Calculated properties

Within MS-PBEl, Si_Ge (6-fold site) in titanite-type CaGe₂O₅ in C2/c (sublattice concentration 1/8) (remark: doubtful: it includes the strain energy of another functional's geometry) is found to have a substitution energy of -2.64 eV.

Ge_Sn (site 2 of 2) in triclinic Se₁₀Sn₃Ti₂ in P-1 (sublattice concentration 1/6) was studied in rVV10, where its substitution energy equals 0.49 eV.